[r2SCAN] bixbyite In2O3, O self-interstitial neighboring Si incorporated on the In sublattice, charge +2, C1 symmetry, local vibrational mode: the 3rd highest of 5 (remark: its lab check passed, but had no case like this): harmonic ¹⁶O → ¹⁸O isotope shift for the defect O atom = -1.8 1/cm, ²⁸Si→³⁰Si isotope shift of the harmonic frequency for the defect's Si atom = -4.3 1/cm
[r2SCAN] 2H-WSe2 [P63/mmc], Mo on W's site next to interstitial H, 2H polytype, at the measured lattice, charge 0, C2v symmetry, local vibrational mode: the 3rd highest of 3: change in harmonic wavenumber upon deuteration at the defect's H site = -248.9 1/cm, ν(H)/ν(D) (harmonic, H → D at the defect) = 1.410